Simulation summary

DFT (r2SCAN) predicts that the (11-22) surface of TiTa4N6 [P6322] has a surface energy of 2.40 J m⁻².

DFT (r2SCAN) gives PbLa₁₀S₁₆(121) [#81] a surface energy of 0.68 J m⁻².

DFT (r2SCAN) predicts that the (100) surface of AlGe2Si2As [Imm2] has a surface energy of 1.23 J m⁻².

r2SCAN+rVV10 predicts that SF₄(001) [#43] has a surface energy of 0.12 J m⁻².

DFT (r2SCAN) gives Cu₄Ge(231) [#87] a surface energy of 1.22 J m⁻².

r2SCAN+rVV10 gives the (114) surface of ZrTiO4 [I41/a] a surface energy of 1.43 J m⁻².

DFT (r2SCAN) gives the (110) surface of HfNbO3N [P21] a surface energy of 1.56 J m⁻².

r2SCAN+U predicts that CaNb₂O₆(10-1) [#12] has a surface energy of 0.65 J m⁻².

DFT (r2SCAN) gives Li₅Ni₄GaTi₂O₁₂(101) [#5] a surface energy of 0.92 J m⁻².

DFT (r2SCAN) gives PtSn₂O₆(210) [#136] (remark: may be polar) a surface energy of 1.73 J m⁻².

DFT (r2SCAN) predicts that the (001) surface of TlPbZrTaO6 [Aem2] has a surface energy of 0.86 J m⁻².

DFT (r2SCAN) predicts that Tl₂MgNiAl₁₀F₃₆(0001) [#156] (remark: may be polar) has a surface energy of 0.96 J m⁻².

DFT (PBEsol) predicts that C40 NbSi₂(10-11) has a surface energy of 2.17 J m⁻².

DFT (r2SCAN) predicts that CaDy₂Ta₂WN₆(010) [#62] has a surface energy of 1.78 J m⁻².

r2SCAN+rVV10 predicts that CaSn₂S₄(111) [#65] has a surface energy of 0.25 J m⁻².

r2SCAN+rVV10 predicts that LiSc₂Al₅(110) [#139] has a surface energy of 1.54 J m⁻².